Calculated properties

With RPBE//r2SCAN+rVV10, we obtain for the reaction H* + H* → H2(g) (recombinative desorption; both atoms leave one Si atom) with both atoms from the first of two neighbouring top atoms that aren't dimerised (SiH-H and SiH-H) on hydrogen-passivated silicon (001) surface with 2×1 periodicity (slab model with a 2.36 nm² lateral cell) (remark: not checked against measurements; includes a rearrangement after desorption) an E_des of the gaseous product of -0.42 eV.
Calculations on the etch step (*O)SiF3 + MeOH(g) → *OH + SiF3(OCH3)(g) (MeOH breaking the last Si-O back bond; once the site has reacted with 1 HF) on α-quartz SiO2(0001) with 9.7 geminal silanols per nm² (1.44 nm² cell) with HSE06-D3(BJ)//r2SCAN+rVV10 with a CCSD(T) cluster correction (remark: not checked against measurements; a better way to the gas may need less) yield a desorption energy of the gas-phase product of 0.32 eV.
With ωB97M-V//r2SCAN+rVV10 with a CCSD(T) cluster correction, we obtain for the etch step (*Si)2GeF2 + HF(g) + H2O(g) → (*Si)GeF3 + *SiH + H2O(g) (HF breaking the Ge-Si back bond, with H2O as the proton's relay; once the site has reacted with 1 HF) on 2×1-reconstructed Si₀.₅Ge₀.₅(100) surface, one H per dimer atom (initial bond lengths at one Ge site: Ge–F 1.74 and 1.76 Å, Ge–Si 2.39 and 2.39 Å, cell area 1.22 nm²) (remark: not checked against measurements; a better way to the gas may need less; one random arrangement of the alloy) a desorption energy (E_des) of the gas-phase product of 0.39 eV.